First-principles data

Compound; Symmetry; System; Theory; Remark; Result
barium tin oxide (BaSn₂O₃); C2/c; O-site As (As_O) (site 2 of 2), 1 of 18 replaced; HISS; -; "calculated widest DOS gap near the Fermi level EF 0.758 eV; calculated energy gap between occupied and unoccupied states 0.537 eV; total spin magnetic moment of the cell 1 Bohr magnetons; largest single-site spin moment (m_max) 0.258 Bohr magnetons"
ordered Hf₀.₄Zr₀.₆C; C2/m; (100) surface plane, 19.0 Å thick layer; r2SCAN; -; surface energy per unit area 3.93 J/m2
strontium zirconium tin oxide (Sr₂ZrSnO₆); P2₁/c; -; SevenNet-l3i5+D3(BJ) (machine-learned potential); -; "Voigt–Reuss–Hill shear modulus 79.72 GPa; isotropic Young's modulus in the Voigt–Reuss–Hill (VRH) scheme 204.1 GPa; ν (Hill average) 0.280; longitudinal sound speed in the polycrystalline material 6.713 km s⁻¹; polycrystalline transverse sound velocity 3.711 km s⁻¹; Debye characteristic temperature from elastic data 513.2 K"
CuInSi₂O₆; R3; Si-site B (B_Si) (site 1 of 2), 1 of 8 replaced; PBEsol; -; "calculated widest DOS gap near the Fermi level EF 0.963 eV; calculated energy gap between occupied and unoccupied states 0.000 eV"
titanium silicide (TiSi₂); P3₂12; Ti-site Mg (Mg_Ti), 1 of 9 replaced; BEEF-vdW; doubtful: it includes the strain energy of another functional's geometry; energy of substitution 2.68 eV
lanthanum yttrium tin nitride (LaY₅Sn₃N₂); Imm2; -; PBEsol; -; mean atomic volume 24.9 A^3/atom
lanthanum manganese tin germanide (LaMn₆Sn₄Ge₂); P6/mmm; (101̄1) surface plane, 12.2 Å thick layer; r2SCAN; doubtful; surface energy per unit area 0.91 J/m2
GaGe₂Sb; I4̄2d; (110) surface plane, 8.4 Å thick layer; HSE06; -; N(E) within ~0.2 eV of EF 0.054 states/eV per atom
Zr₂RhNiCu₂In₂; P4̄m2; neutral In-on-Ni antisite defect (In_Ni), 32-atom supercell, elemental reference states; PBEsol; -; formation energy E_f 1.23 eV
Sc-Mn-Rh compound Sc₂MnRh₃; Cmmm; -; HSE06; -; total magnetic moment per atom 0.77 μ_B/atom
HP-clinoenstatite MgSiO₃; -; O-site C (C_O) (4-fold site), 1 of 24 replaced; TM; -; "total spin magnetic moment of the cell 2 Bohr magnetons; largest single-site spin moment (m_max) 0.790 Bohr magnetons"
In₃Se₂S₂; R3m; S-site P (P_S) (site 1 of 2), 1 of 8 replaced; SG4; doubtful: it includes the strain energy of another functional's geometry; energy of substitution 0.50 eV
Pd2Au5Zn; Pbam; Pt substituting for Au (site 3 of 3), 1 in 20; MACE-MPA-0 (machine-learned potential); -; energy of substitution 0.11 eV
Ga8Te3Se5; Pm; Br substituting for Te (site 1 of 3), 1 in 6; HSE06+D3(BJ); doubtful; calculated widest DOS gap near the Fermi level EF 0.481 eV
MnGeS₄; C2/m; ultrathin sheet, thickness of 2 layers; rVV10; -; cleavage energy Ecl 0.46 J/m2
ZrPt2Se4Te2; P3m1; Ta substituting for Zr, 1 in 4; PBEsol; -; N(E) within ~0.4 eV of EF 0.345 states/eV per atom